DFT results

Crystal & Symmetry & Functional & Remark & Magnetic moment [μ_B/atom] \\
\hline
Fe$_3$CoLi$_4$O$_8$ & No. 51 & DFT (r2SCAN) & - & 0.00 \\
NaSi3BO8 & P-1 & r2SCAN+rVV10 & - & 0.00 \\
Mo$_2$Li$_6$Te$_3$Se$_4$ & No. 149 & r2SCAN+rVV10 & - & 0.00 \\
InCrNbO7 & R-3 & r2SCAN+rVV10 & - & 0.00 \\
ZnCuThBaSi$_2$ & No. 156 & DFT (r2SCAN) & the magnetic order is undecided & 0.05 \\
GaMg$_2$AgSe$_4$ & No. 121 & HSEsol & - & 0.00 \\
Pt$_2$NiHf$_3$ & No. 63 & DFT (r2SCAN) & - & 0.00 \\
Ti$_6$ZrNaN$_8$ & No. 225 & DFT (r2SCAN) & - & 0.00 \\
Al$_7$Ga$_6$Sb$_{13}$ & No. 146 & r2SCAN+rVV10 & - & 0.00 \\
Be4BPS4 & R3m & DFT (r2SCAN) & - & 0.00 \\
Ba3ScTi2O9 & Cmcm & DFT (r2SCAN) & - & 0.00 \\
Ruddlesden–Popper gadolinium titanium oxysulfide & - & DFT (r2SCAN) & - & 0.00 \\